{"compound": "Al4Si3", "space_group": "P-4m2", "method": "r2SCAN meta-GGA", "calculated energy gap [eV]": 0.00}